Computed values

PET-MAD-S 1.6 (machine-learned potential) gives Hg4S2SeTe (P3m1) an enthalpy of formation of -0.20 eV per atom.
BEEF-vdW predicts that Al4Rh5Tl (#123) (remark: doubtful: it includes the strain energy of another functional's geometry) has an enthalpy of formation of -0.83 eV per atom.
MACE-MPA-0 (machine-learned potential) gives Cd5Mg3S7Te (Cm) an enthalpy of formation of -0.88 eV per atom.
DFT-PBEsol gives AlLaPd (#12) an enthalpy of formation of -0.74 eV per atom.
rev-vdW-DF2 predicts that ordered TiS0.75Se0.25Te (#156) has an enthalpy of formation of -0.89 eV per atom.
HSE06+D3(BJ) gives HfS8SnV2 (#10) (remark: doubtful: the cell isn't fully relaxed) an enthalpy of formation of -1.11 eV per atom.
PET-OMat-S (machine-learned potential) predicts that Au2CdGeS4 (#31) has an enthalpy of formation of -0.25 eV per atom.
PET-MAD-S 1.6 (machine-learned potential) gives Ba2Au3Sn4As (P-4m2) an enthalpy of formation of -0.60 eV per atom.
DFT-r2SCAN gives Al5As6BiIn2 (#160) an enthalpy of formation of -0.43 eV per atom.
RPA@r²SCAN gives NiRuW (#65) an enthalpy of formation of 0.12 eV per atom.
DFT-HSE06 gives Ta4IrCu3 (Pmmm) an enthalpy of formation of -0.06 eV per atom.
DFT-PBEsol gives HfAlGa2 (P4/mmm) an enthalpy of formation of -0.39 eV per atom.
PET-OMAD-S (machine-learned potential) predicts that B2InN3 (#176) (remark: doubtful: it includes the strain energy of another functional's geometry) has an enthalpy of formation of -0.60 eV per atom.
SCAN predicts that Mg6PtRh2 (#164) (remark: doubtful: it includes the strain energy of another functional's geometry) has an enthalpy of formation of -0.56 eV per atom.
DFT-PBEsol gives Br3Cd3Sb (#221) an enthalpy of formation of -0.55 eV per atom.
DFT (LDA) predicts that CI2Sc2 (#164) (remark: doubtful: it includes the strain energy of another functional's geometry) has an enthalpy of formation of -1.20 eV per atom.
DFT-r2SCAN gives Ga2Al2PAs3 (P3m1) an enthalpy of formation of -0.56 eV per atom.
LDA+SOC predicts that Cl2La2Sn (#166) (remark: doubtful: it includes the strain energy of another functional's geometry) has an enthalpy of formation of -1.68 eV per atom.
DFT-r2SCAN gives Al2IrSr2 (#12) an enthalpy of formation of -0.47 eV per atom.
DFT-PBEsol predicts that WMo2Ni (R-3m) has an enthalpy of formation of 0.33 eV per atom.
DFT-HSE06 predicts that Ag2BaGaSe4 (#121) has an enthalpy of formation of -0.88 eV per atom.
PET-OMat-S (machine-learned potential) predicts that Cu2GaPtSc4 (#166) has an enthalpy of formation of -0.64 eV per atom.
DFT (LDA) predicts that Ca5Ga4Ge (#123) has an enthalpy of formation of -0.51 eV per atom.
DFT (LDA) gives AlFeGe (#107) an enthalpy of formation of -0.26 eV per atom.